DFT results

When an O atom (neighbours Ga at 1.82 Å (which has 4 O), Ga at 1.86 Å (3 O), Zn at 1.97 Å (4 O); 3.42 Å from the defect) at an O vacancy with one H 2.2 Å away (charge 0; as H on metal; the missing O was bonded to 2 Ga and 1 Zn; the metals nearest to the vacant site are Ga at 1.9 Å, Zn at 2.5 Å, Ga at 2.7 Å, Zn at 3.1 Å and Zn at 3.2 Å) in amorphous multicomponent oxide with In, Ga and Zn cations in a mole ratio of 1:1:2 is calculated with HSE06 on r2SCAN geometries (remark: not checked against measurements; a learned potential made the glass; this form is never the stable one in HSE06), the isotropic ¹⁷O hyperfine coupling is -71.0 MHz, the principal ¹⁷O hyperfine value (smallest in size) is -58.1 MHz, the principal ¹⁷O hyperfine value (middle in size) is -58.8 MHz and the principal ¹⁷O hyperfine value (largest in size) is -96.0 MHz. When diffusion of O along the Mo(110)–TaN(0001) coincidence boundary, with N-terminated WC-type TaN (lattices matched 15:14 by surface cells, in-plane rotation 0.4°, TaN lattice strained to fit by 1.4% and -0.7%) is calculated with r2SCAN meta-GGA (remark: this method missed its lab check; an idealized interface; metastable, as the host can rebuild around the defect; the path in the bulk is nearly flat, and its top is unsure), the activation energy in the easiest direction minus the bulk's is 1.90 eV and the activation energy in the easiest direction minus the bulk's, plus the segregation energy is -0.49 eV. We ran HSE06 hybrid DFT on $\mathrm{Zr_{Al}}$-$\mathrm{Ge_{Al}}$ in w-AlN (charge -1, spin 1/2, about Cs symmetry, nucleus: Zr with 4 N at 2.01 to 2.28 Å and 1 Ge at 2.60 Å, part of the defect and with the most spin) (remark: hardly checked against measurements for such a metal; the orbital term is left out, and may be large; the isotropic part lacks core polarization) and found that its axial ⁹¹Zr hyperfine coupling b (A∥ = a + 2b) is 13.7 MHz. When an O atom (bonded to 1 In and 2 Ga at 1.87 to 2.19 Å) in amorphous multicomponent oxide with In, Ga and Zn cations in a mole ratio of 1:2:1 (non-defective cell, melt-quench realization 5) is calculated with r2SCAN with semicore states (remark: such values missed their lab check; a learned potential made the glass), the quadrupole coupling C_Q of ¹⁷O is 5.74 MHz. We ran DD-RSH-CAM on the $\mathrm{Ag_{i}}$ defect in wurtzite BeO (P6$_3$mc, #186) (remark: the guest may have taken a host atom's site) and found that its distance from the Ag atom to its nearest neighbour, O (charge 0) is 2.02 Å and its distance from the Ag atom to its nearest neighbour, O (charge -1) is 2.02 Å. We ran r2SCAN+rVV10 on the band of the symmetric N-H stretch of hydrogen-bonded NH2 bonded to Si (one mode per cell) at the reacting site before the step N-H* + Hf(NMe2)4 → N-Hf(NMe2)3* + HNMe2 on a-Si$_3$N$_4$ with NH$_2$ and NH surface densities of 4.3 and 4.3 nm⁻² (in-plane cell area of 1.2 nm²) (remark: one small patch, and a learned potential made the glass) and found that its mean length of the stretching bonds is 1.008 Å, its Cartesian force constant between the bond's two atoms (along the bond) is 42.7 eV/Å² and its hydrogen-bond length from H to N is 2.13 Å. We ran r2SCAN meta-GGA on an O atom (bonded to 2 In, 1 Ga and 1 Zn; 3.16 Å from the defect) at an O vacancy with one H 2.5 Å away (charge -1; as H on metal; the missing O was bonded to 3 In; the metals nearest to the vacant site are In at 1.9 Å, In at 2.2 Å, In at 2.4 Å, In at 2.5 Å and Ga at 3.6 Å) in amorphous multicomponent oxide with In, Ga and Zn cations in a mole ratio of 5:1:6 (remark: not checked against measurements; a learned potential made the glass; it may ionize in a larger cell; metals trap two of the electrons, and in HSE06 such forms are almost never as stable as charge +1; includes a lasting rearrangement of the glass; without the cell's charged background, about 0.2 eV higher per unit of positive charge; with the core hole its sign may differ) and found that its initial-state O 1s binding-energy shift (relative to its element's mean in the defect-free film) is 0.36 eV and its initial-state O 1s binding-energy shift (relative to the same atom without the defect) is -0.28 eV. When Co on Y's site in cubic Y2O3 (Ia-3) (on the Y site with 6 O neighbours at a mean 2.28 Å, net spin 4 μB at charge 0 and 3 μB at charge -1) is calculated with HISS (remark: the carrier changes its orbital on the way; a real capture probably passes through an excited state; the host also self-traps holes; such barriers missed their lab check, and real ones can be far lower), the Marcus capture barrier (hole capture at charge -1) is 0.20 eV. We ran rev-vdW-DF2 on the band of the C-O stretch of CO bonded to Ru (the higher in wavenumber of 2 such; one mode per cell) at the reacting site after the step Ru(dmbd)(CO)3 → Ru(dmbd)(CO)2* + CO (dmbd = 2,3-dimethylbutadiene) on hydroxyl-covered (0001) face of alpha-Al$_2$O$_3$ with 15.3 bridged OH groups/nm² (in-plane cell area of 1.4 nm²) (remark: the product may have lower forms) and found that its mean length of the stretching bonds is 1.167 Å. When an O atom (bonded to 4 Hf at 2.10 to 2.40 Å; 2.5 Å from the defect's centre; 3.1 Å into the amorphous HfO2 from the interface) at an O vacancy (charge 0; 4.2 Å into the amorphous HfO2 from the interface) in a stack of a-HfO$_2$ on monolayer WSe$_2$ is calculated with PBEsol ΔSCF on HSE06+D3(BJ) geometries (remark: atoms' shifts narrowly missed their lab check; one small model of the interface), the core-level O 1s binding-energy shift (relative to the mean line inside the amorphous HfO2 without the defect) is -0.34 eV, the initial-state part of the O 1s shift (relative to the mean line inside the amorphous HfO2 without the defect) is -0.21 eV and the final-state (screening) part of the O 1s shift (relative to the mean line inside the amorphous HfO2 without the defect) is -0.13 eV. We ran GGA-PBEsol on the band of the symmetric C-H stretch of CH3 bonded to Si (3 modes per cell) at the reacting site after the step O-H* + SiMe3(NMe2) → O-SiMe3* + HNMe2 on (OH + H)/GaAs(110) at full coverage (one OH atop each surface Ga, one H atop each surface As) (in-plane cell area of 1.4 nm²) (remark: the product may have lower forms) and found that its harmonic wavenumber (intensity-weighted mean) is 2931 cm-1. When $\mathrm{Ga_{Sn}}$-$\mathrm{F_{O}}$ in cassiterite (SnO$_2$) (charge +1, spin 1/2, about Cs symmetry, nucleus: Sn with 6 O at 2.01 to 2.20 Å, 2.2 Å from the atom with the most spin) is calculated with HSE06 hybrid DFT (remark: the isotropic part lacks core polarization), the principal ¹¹⁹Sn hyperfine value (smallest in size) is 94.9 MHz, the principal ¹¹⁹Sn hyperfine value (middle in size) is 97.7 MHz and the principal ¹¹⁹Sn hyperfine value (largest in size) is 111 MHz.